DFT results

Task: estimate the rev-vdW-DF2 result for NiCp(NO) adsorbed on Ni-terminated δ-Ni2Si(100) (axes b < a < c) precovered with 13.4 Si per nm² (in-plane cell area 1.05 nm²) (remark: an adsorbed state may be short-lived).
Answer: minimum adsorbate–surface Ni–Si distance 2.23 Å, minimum adsorbate–surface N–Si distance 1.83 Å, minimum adsorbate–surface O–Si distance 1.73 Å, r_max(Ni–C), adsorbate-internal bonds 2.15 Å, longest C–C bond in the adsorbed species 1.44 Å and d(Ni–N) in the adsorbate 1.94 Å